Calculated properties

Crystal; Symmetry; Case; Functional; Remark; Result
Sc3NbPd12; P4/mmm; -; r²SCAN; -; average volume per atom 15.6 Å3/atom
TiFeSb; F-43m; -; r²SCAN; -; calculated bandgap 0.00 eV
K2BeSe2; Ibam; (110) surface plane; r²SCAN; -; surface energy per unit area 0.26 J/m^2
Ta2O5; C2; -; r2SCAN with independent particles and HSE06's gap, at 589 nm; -; "Δn at 589 nm (for hν < direct Eg) 0.288; refractive index n at 589 nm (below the direct band gap) 2.34"
V3Zn; Pm-3n; start: r²SCAN; G0W0@r2SCAN; -; "excited-electron lifetime at 2 eV from one-shot GW 4.0 fs; mean free path for inelastic scattering of 2 eV electrons at the G0W0 level 1.0 nm; G0W0 quasiparticle lifetime of holes 2 eV below the Fermi level 3.2 fs; inelastic mean free path (IMFP) of 2 eV holes from G₀W₀ 0.7 nm; mean free path for inelastic scattering of 5 eV electrons at the G0W0 level 0.5 nm"
ScRu6P4; P-6m2; (11-21) surface plane; r²SCAN; -; surface energy per unit area 2.12 J/m^2
TlSc3N2; P63/mmc; temperature: 300, mass of: Tl, mass: 27.0; Boltzmann equation in the hybrid HSE06, with Tl's mass set to 27; "without scattering by electrons; metallic, and in good metals electrons carry most of the heat; the lattice part leaves out scattering by electrons, so may be too high"; "average lattice thermal conductivity at 300 K from the Boltzmann transport equation (HSE06, mass of one element changed) 21.89 W/(m K); lattice thermal conductivity along the most conductive direction at 300 K from the Boltzmann transport equation (HSE06, atomic mass of one element changed) 27.78 W/(m K); HSE06 Boltzmann-transport lattice thermal conductivity κl along the poorest-conducting direction at 300 K after mass substitution on one element 10.11 W/(m K); HSE06 BTE anisotropy factor of κ_lat (max/min over directions) at T = 300 K with the mass of one atomic species changed 2.75; HSE06-BTE mean phonon thermal conductivity κph at 300 K with no isotope disorder and the mass of one element substituted 21.94 W/(m K); HSE06 phonon BTE thermal conductivity in the a direction at 300 K with a modified mass for one atomic species 27.78 W/(m K)"
LaAsP4; P2_1/m; -; r²SCAN; -; "lattice contribution to the thermal conductivity along a at 300 K (Boltzmann transport, r2SCAN functional) 2.95 W/(m K); b-axis κl at T = 300 K obtained by solving the BTE with the r²SCAN functional 5.51 W/(m K); lattice contribution to the c-axis thermal conductivity at 300 K from Boltzmann transport theory at the r2SCAN level 4.53 W/(m K); mean free path above which phonons carry half of the heat at 300 K (Boltzmann transport, r²SCAN) 53.3 nm; average LTC at 300 K excluding isotope scattering, from r2SCAN Boltzmann transport calculations 4.19 W/(m K); Γ_4ph/Γ_total of heat-carrying phonons at 300 K (r2SCAN, BTE) 5.3 %"
Co2TaAl; Fm-3m; -; r²SCAN; -; average volume per atom 13.0 Å3/atom
Ti2SnO6; P-31m; gap: HSE06, wavelength: 589, thickness: 500; r2SCAN with independent particles and HSE06's gap, at long wavelengths; -; "index of refraction n(λ → ∞) at the independent-particle level 2.27; IPA birefringence Δn(0) in the static limit 0.144"
CsSn6Te8; P-3; -; G0W0@r2SCAN; -; "G0W0 band narrowing at the Fermi level (r2SCAN starting point) -3 %; width of the occupied bands in r²SCAN-based single-shot GW 4.87 eV; quasiparticle renormalization factor Z at EF from G₀W₀ on top of r²SCAN 0.689"
scheelite-type NaCeMo2O8; I-4; -; r2SCAN+U; -; formation enthalpy -2.53 eV per atom
Mg2HgZnTe4; I-42m; -; r2SCAN+rVV10; -; "lattice contribution to the thermal conductivity along a at 300 K (Boltzmann transport, r2SCAN functional) 2.08 W/(m K); b-axis κl at T = 300 K obtained by solving the BTE with the r²SCAN functional 2.08 W/(m K); lattice contribution to the c-axis thermal conductivity at 300 K from Boltzmann transport theory at the r2SCAN level 1.62 W/(m K); mean free path above which phonons carry half of the heat at 300 K (Boltzmann transport, r²SCAN) 43.3 nm; average LTC at 300 K excluding isotope scattering, from r2SCAN Boltzmann transport calculations 1.96 W/(m K); Γ_4ph/Γ_total of heat-carrying phonons at 300 K (r2SCAN, BTE) 26.8 %"
Hg3WO6; P-1; -; AMSET (on r2SCAN's bands); -; "electron mobility (μe) in the PD 14.9 cm2/V·s; photodiode hole mobility μh 1.3 cm2/V·s"
Fe5Co3; Im-3m; -; PBEsol; -; "mean current spin polarization ⟨P⟩ (e-ph scattering only) 89 %; maximum current spin polarization in any direction (electron–phonon scattering only) 89 %; absolute value of the average spin polarisation of the phonon-limited current 89 %; phonon-limited electrical resistivity at 300 K in the lowest-resistivity direction 2.77 μΩ cm"
Zr2NiAs2; P6_3/mmc; -; r2SCAN+rVV10, from the Fermi surface; -; average unscreened plasma frequency 2.36 eV